* first transition state in the aqueous oxidation of the In-P bond of In(OH)2(H2O)-PH2 (a cluster model of InP) by Cl2, 3 further explicit waters, etchant at 1 mol/L, multistep oxidation; at this point: P-Cl forms and Cl-Cl breaks: B3LYP-D4/C-PCM In–P(leaving group) distance 2.505 Å, modulus of the imaginary frequency ωi 45 cm⁻¹
* monoclinic ZrO2 (P21/c), S on O's site, charge 0, on the O site with 3 Zr at 2.05 to 2.16 Å, atom: O with 4 Zr at 2.10 to 2.27 Å, 4.3 Å from the defect: DFT (r2SCAN) O Bader charge q (ground state) -1.34 e, change in O Bader charge relative to the perfect crystal 0.02 e
* the reaction SiH4* → SiH3* + H* on Si-terminated C54-TiSi2(111) precovered with 4.4 CH3CH(CH3)O per nm², 1.36 nm² cell: r²SCAN+rVV10//rev-vdW-DF2 (remark: the same calculation in rev-vdW-DF2 missed its lab check on clean surfaces' barriers; the surface itself rearranges; the layer rearranges into a lower form than its reference; an adsorbed state may be short-lived; it may split as it lands; the layer has a lower arrangement that the search missed; counts from the reactant's rearranged layer; the top may be too high, as its layer is in a higher form than the reactant's; the search may have missed a lower arrangement of the layer) activation barrier relative to the adsorbed reactant 0.70 eV
* α-cristobalite SiO2(101) with 4.9 single silanols per nm², reaction O-Ta(NMe2)4* + H → O-Ta(NMe2)3* + HNMe2 (ligand's removal by a hydrogen atom; following O-H* + Ta(NMe2)5 → O-Ta(NMe2)4* + HNMe2; the grafted Ta is bonded to one O of the surface), 1.63 nm² cell: rev-vdW-DF2//r²SCAN+rVV10 (remark: not checked against measurements; an electron probably moves on adsorption; the surface has already gained unpaired spins) transition-state energy relative to the adsorbed state 0.31 eV
* InGaZnO4 (No. 10), Os-for-Ga substitution (Os_{Ga}), Ga and Zn ordered in rows, charge +2, spin 1/2, about Cs symmetry, nucleus: O with 1 Os at 1.98 Å and 3 In at 2.25 to 2.28 Å, 1.98 Å from the atom with the most spin: PBEsol on HSE06 geometries ¹⁷O Fermi contact term 0.40 MHz, electron–nuclear dipolar coupling constant T for ¹⁷O (A∥ = A_iso + 2T) -9.05 MHz, nuclear quadrupole coupling constant of ¹⁷O -3.24 MHz, net unpaired spin inside the atomic Voronoi polyhedron 0.070 electrons
* gas-phase reaction MoCp(allyl)(CO)2 → Mo(allyl)(CO)2 + Cp: PBE0-D3(BJ) minimum Mo-C distance to the leaving ligand in the reactant 2.303 Å, r_max(Mo–C), leaving ligand, reactant 2.394 Å, summed Wiberg-Mayer bond order to the departing ligand 1.21, Q_Bader(L), L = leaving ligand, reactant geometry -0.35 e, vertical electronic dissociation energy (unrelaxed fragments) 553 kJ mol⁻¹
* reaction Mo(CH3NCH2)(N(CH3)2)3* → Mo(N(CH3)2)3* + CH3NCH2* on Mo(111): r²SCAN+rVV10//rev-vdW-DF2 (remark: the same calculation in rev-vdW-DF2 missed its lab check) activation barrier relative to the adsorbed reactant 0.07 eV
* Al-substituted rutile TiO2 (8-f.u. supercell, 2 Al_Ti, 1 oxygen vacancy), most stable candidate in the search, -1% biaxially strained (100) layer with P1 symmetry: r²SCAN+rVV10 (remark: not checked against measurements) Ti effective coordination number 5.4, maximum displacement d_max of Ti from its ideal site 0.44 Å, maximum displacement d_max of O from its ideal site 0.28 Å